| Crystal | System | Functional | Remark | Intrinsic barrier from the adsorbed state [eV] | Energy of the TS referenced to the separated reactants [eV] | Reverse barrier [eV] | max_(i<j) (E_j − E_i) along the reaction path [eV] |
|---|---|---|---|---|---|---|---|
| amorphous SiO₂ containing 1.4 free OH per nm² | ligand transfer O* + CCl4 → O-CCl3* + Cl*, which hands Cl to a top Si atom (originally bonded to 4 O), 1.45 nm² cell | r²SCAN+rVV10 | not checked against measurements; one patch of a glass that a learned potential made; the saddle may be that of another motion; the site is in a strained three-membered ring; the surface is metastable, as it has a lower form | 2.21 | 1.65 | 3.40 | 2.21 |